DFT results

Formula & Case & Theory & Remark & Result \\
\hline
amorphous HfO2 with 6.7 OH per nm² & reaction [C7H5O2]* + HfCl4 → Cl* + [C7H5O2]HfCl3* at a full inhibitor layer of benzoic acid (bound by PhCOOH + OH* → C7H5O2* + H2O; 5.0 per nm²), 1.19 nm² cell & optB88-vdW//r2SCAN+rVV10 & not checked against measurements; from a constrained structure, not a true saddle; one patch of a glass that a learned potential made & transition-state energy (relative to the separated reactants) 3.16 eV; activation barrier (from the adsorbed state) 3.73 eV \\
TiN(100) (clean surface) & reaction [C5H8N]* + Ru(tmm)(CO)3 → [C5H8N]Ru(tmm)(CO)2* + CO (Ru(tmm)(CO)3 = tricarbonyl(trimethylenemethane)ruthenium) at a full inhibitor layer of pentanenitrile (bound by BuCN → C5H8N* + ½ H2; 2.8 per nm²), cell footprint 1.78 nm² & rev-vdW-DF2//r2SCAN+rVV10 & not checked against measurements & transition-state energy (relative to the separated reactants) 1.17 eV; reaction energy (from the separated reactants to the adsorbed products) 0.90 eV; reaction energy (from the separated reactants to the separated products) 0.66 eV \\
W (110), bare & reaction Hf(MeCp)2Me(OMe) → C14H19HfO* + H* (by C-H scission; Hf(MeCp)2Me(OMe) = methoxo(methyl)bis(methylcyclopentadienyl)hafnium) at a full inhibitor layer of butanethiol (bound by BuSH → C4H9S* + ½ H2; 6.1 per nm²), less one molecule per cell,, cell footprint 1.48 nm² & r2SCAN+rVV10 & an unconfirmed saddle; the reference layer relaxed to a lower form & reacting C-H distance at the transition state 1.61 Å; reacting H-W distance at the transition state 1.83 Å; reacting C-W distance at the transition state 2.48 Å \\
OH-terminated amorphous SiO₂ (4.1 OH nm⁻²) & reaction O-H* + Mn(iPr-amd)2 → O-Mn(iPr-amd)* + HiPr-amd (Mn(iPr-amd)2 = bis(N,N'-diisopropylacetamidinato)manganese) at a full inhibitor layer of (dimethylamino)trimethylsilane (bound by SiMe3(NMe2) + H* → SiC3H9* + C2H7N; 2.8 per nm²), less one molecule per cell,, surface cell area 1.45 nm², p = 10 Pa & transition-state theory on ωB97M-V//r2SCAN+rVV10 & not checked against measurements; one patch of a glass that a learned potential made; the slab has a lower form; with estimated vibrations & log10 of the reverse rate constant in s⁻¹ (250 °C) 3.9; log10 of the rate constant of desorption of the gaseous product in s⁻¹ (250 °C) 10.8; log10 of the reaction probability per collision (250 °C) -4.9 \\